Calculated properties

According to transition-state theory on RPBE with r²SCAN+rVV10's prefactor, a lone Zr adatom at a square-microfaceted A step on Ir(111) (remark: the same calculation in r2SCAN+rVV10 missed its lab check on barriers) has a terrace site-to-site jump frequency per path at 25 °C of 1.4e+06 s⁻¹, a terrace site-to-site jump frequency per path at 100 °C of 2.6e+07 s⁻¹, a terrace site-to-site jump frequency per path at 250 °C of 7.1e+08 s⁻¹ and a terrace site-to-site jump frequency per path at 400 °C of 4.4e+09 s⁻¹. At the HSE06 on r²SCAN geometries level, a Ga atom (bonded to 4 O; to 5 O without the defect; 2.42 Å from the defect) at an O vacancy (charge +2; the missing O was bonded to 2 Ga and 2 Zn; nearest metals Ga at 2.2 Å, Ga at 2.4 Å, Zn at 2.5 Å, Zn at 2.8 Å and Ga at 3.4 Å) in amorphous Ga-Zn oxide (Ga:Zn = 5:1) (remark: such values missed their lab check; a learned potential made the glass) shows a nuclear quadrupole coupling constant C_Q of ⁷¹Ga of 25.1 MHz. According to r²SCAN+rVV10, the reaction O-AlMe(OiPr)* + H2O2 → O-Al(OMe)(OiPr)* + H2O (oxidant's insertion; following O-H* + AlMe2(OiPr) → O-AlMe(OiPr)* + CH4; the grafted Al is bonded to one O and one OH of the surface) on α-cristobalite SiO2(101) with a single-silanol density of 4.9 nm⁻² (simulation cell of area 1.63 nm²) has a final length of the Al-O bond formed in the reaction of 1.69 angstrom and a final length of the C-O bond formed in the reaction of 1.40 angstrom. At the PW6B95-D3(BJ)//ωB97X-D3(BJ) level, the encounter complex of WBr5 and (CH3)2NNH2 in the gas-phase protolysis yielding W(CH3N(CH3)NH)Br4 and HBr (multiplicity = 2) (remark: not checked against measurements; strong spin-orbit coupling is left out) shows a H(298 K) − ΣH(free reactants, 298 K) of -109.3 kJ mol⁻¹. At the r²SCAN ΔSCF on r²SCAN+rVV10 geometries level, a Cl atom (in Cl3Si; bonded to Si, and to Rh of the surface; one of 2 alike) of the adsorbed product of the step SiCl4 → SiCl3* + Cl* on pristine rhodium (111) substrate (coverage = 1.01/nm2) (remark: not checked against measurements; the product may have lower forms) shows a Cl 2p3/2 binding energy shift relative to Cl bonded to Si in gas-phase SiCl4 (work function of the adsorbate-free surface added) of -2.51 eV, a Cl 2p3/2 BE shift, initial-state part (adsorbate-free surface WF added, reference: Cl bonded to Si in gas-phase SiCl4) of 0.42 eV and a Cl 2p3/2 BE shift due to final-state effects, referenced to Cl bound to Si in SiCl4 vapor (WF of the adsorbate-free surface added to the BE) of -2.93 eV. At the r²SCAN+rVV10 level, H_Se in rocksalt lead monoselenide shows a QTAIM charge of the H atom with the defect in the +1 charge state of -0.44 e. According to HSE06 ΔSCF on r²SCAN geometries, Co_i in baddeleyite-type hafnium(IV) oxide (charge -1, atom: O with 4 Hf at 2.09 to 2.35 Å, 2.9 Å from the defect) (remark: such values missed their lab check) has an O 1s core-level shift relative to the same site in the perfect crystal of -0.75 eV and an O 1s core-level shift with respect to the site-averaged pristine bulk value of -0.49 eV. According to r²SCAN+rVV10, Sr/W co-substituted Hf0.5Zr0.5O2 (monoclinic, P21/c) with cation fractions of 6.25% and 6.25%, respectively (no applied stress, one SQS realization with cell contents Hf14Zr14Sr2W2O64) (remark: not checked against measurements) has a minimum pseudocubic lattice parameter of 5.136 angstrom, a length of the middle pseudocubic axis of 5.234 angstrom and a longest edge of the pseudocubic cell of 5.281 angstrom. According to r²SCAN molecular dynamics, one impact of a neutral 35 eV Ar atom on pristine copper (111) surface (incidence: normal, aim offset: 0.1 Å from center of widest top-layer gap, impact parameters: 1.36 Å (Cu, top) and 1.47 Å (Cu, top), slab: 0 K, depth origin: highest host atom (negative = above)) (remark: one trajectory, not a mean) has a potential energy gained by the system at time 27.8 fs of 18.06 eV, a potential energy gained by the system at time 41.2 fs of 12.11 eV, a potential energy gained by the system at time 113.6 fs of 20.63 eV, a potential energy gained by the system at time 158.6 fs of 17.26 eV, a potential energy gained by the system at time 197.5 fs of 12.87 eV and a potential energy gained by the system at time 235.5 fs of 12.56 eV. According to DFT-r2SCAN, a Zn atom (bonded to 4 O; 3.75 Å from the defect) at interstitial H (charge -1; as a hydroxyl; nearest metals Zn at 2.3 Å, Zn at 2.4 Å, In at 3.0 Å, Ga at 3.0 Å and In at 3.0 Å) in amorphous InGaZnO4 generated with a cooling rate of 270 K/ps (remark: such values missed their lab check; a learned potential made the glass; metals trap two of the electrons, and in HSE06 such forms are almost never as stable as charge +1) has a QCC C_Q for Zn-67 of -34.0 MHz and an EFG tensor asymmetry of 0.34. According to DFT-r2SCAN, Rh_Zr in monoclinic zirconium(IV) oxide (remark: this charge state isn't settled) has a nearest-neighbour Rh–O distance, charge state +4 of 1.87 angstrom and a rhodium displacement from the lattice site in the +4 charge state of 0.45 angstrom. According to DD-r²SCAN, V_P in zincblende gallium monophosphide (net magnetization 0 μB (q = +3), 1 μB (q = +2)) (remark: one charge is never the lowest (negative U)) has a ΔQ (+3/+2) of 4.24 amu^½ Å and a largest atom displacement on changing charge state, +3/+2 of 0.26 angstrom.